{"compound": "amorphous phase of Y2O3", "system": "reaction Y-O + HBr → Y-Br + H-O of one molecule with one Y-O bond, lowest among the bonds of this kind examined", "method": "r2SCAN on r2SCAN+rVV10 geometries", "remark": "the same calculation in r2SCAN+rVV10 missed its lab check on reaction energies; a learned potential made the glass; the search is unsure in glasses with a metal; the attacked bond doesn't fully break; includes a lasting rearrangement of the glass", "reaction energy (from the free gas and the empty glass, negative if favourable) [eV]": -1.25}
{"compound": "CH3NNH(ads) → CH3NN(ads) + H(ads) on the Pt(111) surface", "method": "optB88-vdW//rev-vdW-DF2", "remark": "not checked against measurements", "reaction energy (each species adsorbed separately) [eV]": -0.26}